Calculated properties

Task: estimate the DFT (PBEsol) result for B2 GdAg (Pm-3m).
Answer: average electron speed at the Fermi level 3.987 10⁵ m/s and largest on-site spin moment 6.822 Bohr magnetons

Q: What does DFT (PBEsol) give for cubic Au1 Pd3 (Pm-3m) (with the lattice vectors of AuCu3)?
A: The average electron speed at the Fermi level is 3.480 10⁵ m/s.

Q: What does revPBE give for hexagonal Te1 Zr1 (P-6m2)?
A: The average electron speed at the Fermi level is 2.747 10⁵ m/s.

Q: What does DFT-LDA give for L10 NiCu (ε = +1% along [110], all other strain components zero)?
A: The average electron speed at the Fermi level is 2.909 10⁵ m/s, the ΔE vs. the undeformed cell is 0.704 meV per atom and the σ_uniaxial (tensile > 0) is 2.693 GPa.

Q: What does DFT (PBE) give for TaNbAsP (Imm2)?
A: The average electron speed at the Fermi level is 3.362 10⁵ m/s.

Task: estimate the DFT-LDA result for TaNbRu2 (P4/mmm) (remark: doubtful).
Answer: average electron speed at the Fermi level 3.794 10⁵ m/s

Q: What does DFT (PBE) give for rhombohedral ordered In0.5Ga0.5 (R-3m)?
A: The average electron speed at the Fermi level is 13.98 10⁵ m/s.

Q: What does DFT (PBEsol) give for bcc Ag?
A: The average electron speed at the Fermi level is 13.76 10⁵ m/s, the elastic stiffness constant C11 is 108.1 GPa, the elastic stiffness constant C12 is 118.9 GPa and the elastic stiffness constant C44 is 68.55 GPa.